Computed values

We ran r²SCAN+U on CuGd2O4 (I4/mmm, no. 139) and found that its energy of formation is -2.95 eV/atom.
We ran r²SCAN on In3AgSr2 (P3m1, no. 156) and found that its energy of formation is -0.49 eV/atom.
We ran r²SCAN on HfIr2 (I41/amd) and found that its energy of formation is -0.92 eV/atom.
When OsNa2O4 (P-62m, no. 189) is calculated with r²SCANh, the energy of formation is -1.49 eV/atom.